Simulation summary

With HSE06+D3, we obtain for a sheet of HfTiSSe3 (space group C2/m) (1 layer) a CBM depth below vacuum of 5.2 eV.
Calculations on a 2D slab of HfW₂O₈ (space group P3̄m1, trigonal) (2 layers) with rVV10 yield a CBM depth below vacuum of 5.3 eV.